Simulation summary

[PBEsol, harmonic] H5Li2Ni (space group P4/mmm): lowest Γ-point optical phonon frequency (PBEsol, negative if imaginary) = 171 cm-1, PBEsol maximum zone-center phonon frequency without the nonanalytic term = 1925 cm-1, min ωph(q) over cell-doubling q (PBEsol, < 0 if imaginary) = -24 cm-1, PBEsol frequency of the most unstable phonon mode (negative, or 0 if no mode is unstable) = -24 cm-1, maximum phonon frequency (PBEsol) = 1960 cm-1
[PBEsol, Reuss's bound at 300 K] GaMgPd (space group Pnma): Reuss-averaged bulk modulus at 300 K (PBEsol) = 79.6 GPa
[DFT (r2SCAN)] Pt2TlBi3 (space group Pm): E_form = -0.2 eV per atom
[DFT (r2SCAN)] As2CaCu2Mg (space group Pnnm): shear modulus μ = 35 GPa, tensile modulus = 90.4 GPa